Q: What does transition-state theory on rev-vdW-DF2//r²SCAN+rVV10 give for MoO2Cl2 adsorbed on a full inhibitor layer of butanethiol (bound by BuSH → C4H9S* + H*; 0.7 per nm²) on dried amorphous SiO2, with strained, exposed Si and 1.4 free OH per nm² (1.45 nm² cell) (remark: not checked against measurements; one patch of a glass that a learned potential made; the slab has a lower form; with estimated vibrations)?
A: The log10 of the rate constant of molecular desorption in s⁻¹ (250 °C) is 12.7.

Task: estimate the r²SCAN on r²SCAN+rVV10 geometries result for a free-standing (001) film of 6 cation layers cut from monoclinic (P21/c) HfO2 (2×1 cell, bare, doped with 1 La for Hf and 1 interstitial H per 53 Å² cell, dopants in the middle layers) (remark: not checked against measurements).
Answer: solution energy (taking up hexagonal La2O3 and H2O and giving off monoclinic HfO2) 0.997 eV per La and magnitude of the change on doping in the vacuum-level step 0.22 eV

Q: What does RPBE//rev-vdW-DF2 give for the H-transfer step from adsorbed CHNH2 to the Mo(111) surface, CHNH2* → CHNH* + H*?
A: The activation barrier from the adsorbed reactant is 0.84 eV.

Q: What does RPBE give for a 3-atom Pt cluster on TiN(111), with a full layer of NH in the places of the next N (lowest form found, unreacted with the surface) (remark: the same calculation in r2SCAN+rVV10 missed its lab check; rests on an intact structure that is metastable against reacting with the surface; an idealized termination)?
A: The binding energy per atom against isolated adatoms (positive if bound) is 1.32 eV, the energy to detach one atom as an isolated adatom is 2.29 eV, the energy per atom relative to the bulk metal is 2.07 eV and the binding energy per atom against free atoms (positive if bound) is 2.76 eV.